* Zn2Cd2SSe2Te [Amm2]: PBEsol E_f -0.5 eV per atom
* RbScTe2 [P63/mmc]: HSE06 E_f -1.4 eV per atom
* NiPt4Al5 [P4/mmm]: LAK (remark: doubtful: it includes the strain energy of another functional's geometry) E_f -0.9 eV per atom
* NbRuAs [F-43m]: MS-B86bl E_f -0.5 eV per atom
* TiTa2B4 [Immm]: PBEsol E_f -1.0 eV per atom
* Cs2MgI4 [I4/mmm]: PBEsol+D3(BJ) E_f -1.9 eV per atom
* RuNiCuGa [F-43m]: r2SCAN E_f -0.1 eV per atom
* V3Mo2Rh [P4/mmm]: rSCAN (remark: doubtful: it includes the strain energy of another functional's geometry) E_f -0.2 eV per atom
* AuIn5 [P4/mmm]: PBEsol E_f 0.0 eV per atom
* Au3Ag4 [Immm]: r2SCAN E_f -0.1 eV per atom
* YGaSe3 [R3m]: r2SCAN+D3(BJ) E_f -1.4 eV per atom
* Hf2PdAl3 [R-3m]: HSE06 E_f -0.7 eV per atom
* ordered In0.8Al0.2P0.2Sb0.8 [R3m]: mBEEF E_f -0.2 eV per atom
* TiTa2CN2 [P-3m1]: WC E_f -1.2 eV per atom
* HfTiGe4 [Amm2]: PET-OMat-S (machine-learned potential) E_f -0.4 eV per atom
* ordered Mg0.2Cd0.4Hg0.4O [P1]: r2SCAN+rVV10 E_f -1.1 eV per atom
* BaLuO6I [P312]: HSE06 E_f -2.0 eV per atom
* TaNbWC2 [P2/m]: PET-MAD-S 1.6 (machine-learned potential) E_f -0.5 eV per atom
* MgPd2 [Fd-3m]: MACE-MPA-0 (machine-learned potential) E_f -0.4 eV per atom
* Y2Sc2As3S [Cmmm]: HSE06 E_f -1.8 eV per atom
* ordered Hf0.5Ti0.5Au [P4mm]: HSE06 (remark: doubtful: it includes the strain energy of another functional's geometry) E_f -0.5 eV per atom
* Nb3Mo2 [I4/mmm]: PBEsol E_f -0.1 eV per atom
* SnCoGe [F-43m]: MS0 E_f -0.1 eV per atom
* AgInZrSe3 [P21/m]: r2SCAN E_f -0.9 eV per atom